At the PBEsol on HSE06 geometries level, a N antisite on the B site paired with substitutional O on the N site in hexagonal BN (at the measured lattice, charge 0, spin 1/2, about Cs symmetry, nucleus: B with 3 N at 1.44 to 1.45 Å, 3.25 Å from the atom with the most spin) shows an a<sub>iso</sub>(¹¹B) of 0.01 MHz, a ¹¹B anisotropic hyperfine constant b (A∥ = a + 2b) of 0.61 MHz, a nuclear quadrupole coupling constant of ¹¹B of 3.45 MHz and a spin-up minus spin-down electron count in the atom's Voronoi cell of 0.002 electrons.